DFT results

Task: estimate the r2SCAN on HSE06 geometries result for Zn on Al's site next to Zn on Al's site in wurtzite AlN [P63mc] (charge -1, spin 1/2, about Cs symmetry, nucleus: N with 3 Al at 1.85 to 1.88 Å and 1 Zn at 2.00 Å, 3.21 Å from the atom with the most spin, mean of 2 alike) (remark: in a test radical the isotropic part was over 25% off the all-electron value).
Answer: a_iso(¹⁴N) 4.96 MHz and nitrogen-14 anisotropic hyperfine parameter (A∥ − a)/2 3.38 MHz

Q: What does DD-PBE0 on HSE06 geometries give for Si on B's site in h-BN [P63/mmc] (at the measured lattice, charge 0, spin 1/2, about C3v symmetry, nucleus: N with 3 B at 1.45 Å, 3.08 Å from the atom with the most spin)?
A: The a_iso(¹⁴N) is 15.7 MHz, the nitrogen-14 anisotropic hyperfine parameter (A∥ − a)/2 is 3.76 MHz, the quadrupolar coupling constant CQ for nitrogen-14 is -0.22 MHz and the Voronoi atomic spin population ρ is 0.085 electrons.